| formula | symmetry | method | V/N [Å^3/atom] |
|---|---|---|---|
| Pt5Ag2 | I4/mmm | N12 | 16 |
| Mo3Nb2W | Amm2 | DFT-HSE06 | 16 |